Calculated properties

Cu3NO4 [P-3m1] | r²SCAN+D3(BJ) | volume: 9.8 Å³ per atom
cubic CsPbCl3 [Pm-3m], -1% biaxial strain parallel to (001) | MACE-MPA-0 (machine-learned potential) | lowest optical phonon at the zone centre (negative if imaginary): 19.70 cm⁻¹